DFT results

[r²SCAN] TaAu₃ (space group Pmmn): mean Bader basin volume (Ta) = 13.4 Å³, mean Bader basin volume (Au) = 18.5 Å³
[r²SCAN] Zr2Fe3Rh (space group P63/mmc): formation energy = -0.3 eV per atom